Simulation summary

At the r²SCAN level, tetragonal iridium monoboride in P4/nmm, No. 129 shows a spectral reflectance R(λ) at 450 nm of 57 %, a spectral reflectance R(λ) at 550 nm of 58 %, a spectral reflectance R(λ) at 633 nm of 62 % and a spectral reflectance R(λ) at 650 nm of 62 %. At the r²SCAN level, NbW2Si6 in C222 shows a spectral reflectance R(λ) at 450 nm of 51 %, a spectral reflectance R(λ) at 550 nm of 53 %, a spectral reflectance R(λ) at 633 nm of 52 % and a spectral reflectance R(λ) at 650 nm of 52 %. At the r²SCAN level, Ba2Zn3Al in Cm shows a spectral reflectance R(λ) at 450 nm of 48 %, a spectral reflectance R(λ) at 550 nm of 50 %, a spectral reflectance R(λ) at 633 nm of 53 % and a spectral reflectance R(λ) at 650 nm of 54 %. At the r2SCAN+rVV10 level, Sc2SbTe in R-3m shows a spectral reflectance R(λ) at 450 nm of 35 %, a spectral reflectance R(λ) at 550 nm of 35 %, a spectral reflectance R(λ) at 633 nm of 33 % and a spectral reflectance R(λ) at 650 nm of 33 %. At the r²SCAN level, orthorhombic GaCe in Cmcm, No. 63 shows a spectral reflectance R(λ) at 450 nm of 45 %, a spectral reflectance R(λ) at 550 nm of 53 %, a spectral reflectance R(λ) at 633 nm of 55 % and a spectral reflectance R(λ) at 650 nm of 55 %. At the r²SCAN level, monoclinic ZnIrCa in C2/m, No. 12 shows a spectral reflectance R(λ) at 450 nm of 51 %, a spectral reflectance R(λ) at 550 nm of 52 %, a spectral reflectance R(λ) at 633 nm of 50 % and a spectral reflectance R(λ) at 650 nm of 50 %. According to r²SCAN, Sc2ZnGa5 in Pbam has a spectral reflectance R(λ) at 450 nm of 70 %, a spectral reflectance R(λ) at 550 nm of 70 %, a spectral reflectance R(λ) at 633 nm of 68 % and a spectral reflectance R(λ) at 650 nm of 67 %. At the r²SCAN level, hexagonal Zn6AgHf2 in P6/mmm, No. 191 shows a spectral reflectance R(λ) at 450 nm of 49 %, a spectral reflectance R(λ) at 550 nm of 55 %, a spectral reflectance R(λ) at 633 nm of 54 % and a spectral reflectance R(λ) at 650 nm of 54 %.